Simulation summary

Task: estimate the r²SCAN result for zinc-blende CdS [F-43m].
Answer: Hill-averaged shear modulus GH 17.29 GPa, Hill-averaged Young's modulus 47.39 GPa, second-order elastic constant C11 73.64 GPa, second-order elastic constant C12 54.68 GPa, second-order elastic constant C44 25.83 GPa and isotropic Poisson ratio (VRH) 0.370
As measured, CdS (P63mc) has a shear modulus of 15 GPa, a Young's modulus of 45 GPa and a Poisson's ratio of 0.38.

Q: What does GGA-PBEsol give for a (010)-oriented surface of Pb4SSeTe2 [C2/m] (8.8 Å film)?
A: The computed Eg is 0.95 eV.

Q: What does HSE06@PBE give for a (11-20)-oriented surface of NaBiSSe [R3m] (4.1 Å film)?
A: The conduction band minimum below the vacuum level is 2.59 eV.

Q: What does RPBE give for a (11-20)-oriented surface of InGa4Sb5 [R3m] (4.4 Å film)?
A: The IP is 4.60 eV.

Q: What does HSE06@PBE give for a neutral N interstitial in β-Si3N4 [P63/m] (28-atom cell) (remark: doubtful)?
A: The computed widest gap in the density of states around EF is 2.211 eV.
As measured, undoped Si3N4 (amorphous) has a band gap of 5.0 eV (approximate value).

Q: What does HSE give for a selenium atom occupying a sulfur lattice site (Se_S) in marcasite FeS2 (1 in 16)?
A: The computed widest gap in the density of states around EF is 2.292 eV and the computed E_gap (HOMO-LUMO) is 2.292 eV.

Q: What does GGA-PBEsol give for a (111)-oriented surface of Fe [Im-3m] (12.7 Å film)?
A: The density of states N(E) averaged over approximately EF ± 0.2 eV is 1.122 states/eV per atom, the spin polarisation near the Fermi level is 31.70 % and the maximum spin magnetic moment on a single atom is 2.749 Bohr magnetons.

Task: estimate the GGA-PBEsol result for Cu2ScGaO4 [P-3m1].
Answer: second-order elastic constant C33 440.7 GPa, second-order elastic constant C44 22.88 GPa and isotropic Poisson ratio (VRH) 0.353

Q: What does GGA-PBE give for Pb4Te3Se [Pm-3m] (remark: doubtful: the cell and its end members may not have kept one structure)?
A: The formation energy referenced to the Fm-3m phases of PbSe and PbTe is 22.76 meV atom⁻¹.

Q: What does GGA-PBEsol give for ScInN2 [P4/mmm]?
A: The atomic volume is 11.9 Å³ per atom.

Q: What does GGA-PBEsol give for the (110) surface of HfTiGe2Si2 [F222] (6.5 Å film)?
A: The density of states N(E) averaged over approximately EF ± 0.2 eV is 0.478 states/eV per atom.

Q: What does GGA-PBE give for a carbon atom occupying a nitrogen lattice site (C_N) (site 1 of 4) in GaAl5N4As2 [P3m1] (1 in 16)?
A: The a is 3.391 Å, the lattice parameter c is 17.34 Å, the doped-site bond distance d_avg, averaged over the 4 nearest neighbours is 1.977 Å and the relative change in volume per atom is 0.199 %.

Task: estimate the GGA-PBE result for CaCdSbI [Pmm2].
Answer: a 4.975 Å, b lattice parameter 5.366 Å, lattice parameter c 6.737 Å, volumetric mass density 3.704 g/cm^3, mean distance to the closest neighbouring atom 2.924 Å and average bond length from Sb to its 4 closest atoms 2.918 Å

Q: What does LDA give for a (001)-oriented surface of Co2Al5 [C2/m] (11.9 Å film)?
A: The surface energy is 1.38 J/m².

Q: What does PW91 give for a (001)-oriented surface of beta-MnO2 [P4_2/mnm] (5.7 Å film) (remark: not the ground state)?
A: The maximum spin magnetic moment on a single atom is 2.726 Bohr magnetons.

Q: What does SCAN give for In2SeS [Pm] (remark: doubtful: it includes the strain energy of another functional's geometry)?
A: The formation energy per atom is -0.66 eV atom⁻¹.

Q: What does rSCAN give for a (11-20)-oriented surface of CsLiS [P6_3/mmc] (8.5 Å film)?
A: The conduction band minimum below the vacuum level is 1.31 eV.

Q: What does GGA-PBEsol give for a (010)-oriented surface of VWSi4 [Cmmm] (3.9 Å film)?
A: The surface energy is 2.53 J/m².

Task: estimate the r²SCAN result for Al3N2As [Cm].
Answer: density of states N(E) averaged over approximately EF ± 0.4 eV 0.121 states/eV per atom

Task: estimate the GGA-PBEsol result for a (110)-oriented surface of B1 ScN (12.7 Å film).
Answer: mean distance to the closest neighbouring atom 2.136 Å, geometric slab thickness excluding atomic radii 10.85 Å and separation of the closest pair of atoms 2.091 Å

Q: What does GGA-PBEsol give for a (11-20)-oriented surface of CdMgTe2 [P3m1] (6.9 Å film)?
A: The computed Eg is 2.19 eV.

Task: estimate the PET-OMAD-S (machine-learned potential) result for BaSr [Pm-3m].
Answer: atomic volume 55.3 Å³ per atom

Task: estimate the rSCAN result for a neutral carbon monovacancy (V_C) in CaCN2 [C2/m] (under -0.5% of biaxial strain in the (0001) plane, 32-atom cell) (remark: doubtful).
Answer: net spin magnetic moment per cell 2 Bohr magnetons

Q: What does r²SCAN give for a (100)-oriented surface of Sc3In2GaN6 [C2/m] (9.7 Å film)?
A: The IP is 4.31 eV.